Ge (space group Ia-3), As substituting for Ge, 1 in 32 by DFT (r2SCAN) -> density of states within about 0.4 eV of the Fermi level 0.236 states/eV per atom
La2PtZnGe2 (space group P-6m2), neutral Pt vacancy, 24-atom cell by AM05 -> density of states within about 0.4 eV of the Fermi level 0.651 states/eV per atom